Simulation summary

According to PBEsol+SOC, CrMnPd6 [P4/mmm, tetragonal] has a net magnetization of 0.83 μB per atom.
At the optB88-vdW level, C20H16Br4FeS8Se8 [P-1] shows a net magnetization of 0.08 μB per atom.
According to r2SCAN, Mn3Co4Sn [P4/mmm] has a net magnetization of 1.67 μB per atom.
Measurements on unstrained Fe2O3 (γ, Fd-3m) find a saturation moment per atom of 0.49 μB (approximate). According to r2SCAN, post-perovskite Fe2O3 [Cmcm] (+2.4% biaxial strain in the (010) plane) has a net magnetization of 2.00 μB per atom.
At the r2SCAN level, Y4Rh2Co2BC [I4/mmm, tetragonal] shows a net magnetization of 0.21 μB per atom.
At the r2SCAN level, CoNi4 [Immm, orthorhombic] shows a net magnetization of 0.93 μB per atom.
At the TM level, CrRh2Pb [I4/mmm, tetragonal] (+2% (001) biaxial strain, out-of-plane dimension fixed) shows a net magnetization of 0.00 μB per atom.
At the HSEsol level, Rb3MnH6 [Fm-3m, cubic] shows a net magnetization of 0.20 μB per atom.